r2SCAN predicts that the (311) surface of C (Fd-3m) (18.2 Å slab, cut between atomic planes 0.80 Å apart, reconstructed in a cell of 4.36 × 5.03 Å at 107°, for the outermost C atom) has a Bader charge of 0.04 e, a shortest C-C distance (the lower of its 2 distinct values) of 1.363 Å and a shortest C-C distance (the higher of its 2 distinct values) of 1.366 Å. r2SCAN gives the (110) surface plane of cubic ScN (Fm-3m) (15.9 Å slab, with a stepped cut in a cell of 4.50 × 6.36 Å, for the Sc atom 0.02 Å below the outermost atom) a Bader charge of 1.82 e and a shortest Sc-N distance of 2.073 Å. r2SCAN gives the (001) surface plane of orthorhombic PtSi (Pnma) (MnP-type structure, axes b < a < c, 17.9 Å slab, cut between atomic planes 0.98 Å apart, with Si outermost on both sides, reconstructed in a cell of 5.61 × 7.22 Å, on one of the slab's two faces, for the outermost Si atom) (remark: in r2SCAN the structure is unstable, or nearly so, even before it's strained) a Bader charge of 0.56 e and a shortest Si-Pt distance of 2.486 Å.